harmonic transition-state theory on rev-vdW-DF2 run on SiH₄(a) + Cl(a) → SiH₃(a) + HCl(a) on C54 TiSi₂(111) (Si-terminated) (remark: this method missed its lab check on barriers) finished: log₁₀(k_−1/s⁻¹), reverse step, per site with θ = 1 for each reacting adsorbate, T = 300 °C = 9.5
harmonic transition-state theory on RPBE//rev-vdW-DF2 run on dissociation of Mo(HF)NF₂* into MoNF₂* and HF* on Mo/N-terminated β-Mo₂N(001) (remark: a lower minimum than the products' lies just after the saddle) finished: log₁₀(k_−1/s⁻¹), reverse step, per site with θ = 1 for each reacting adsorbate, T = 300 °C = 12.1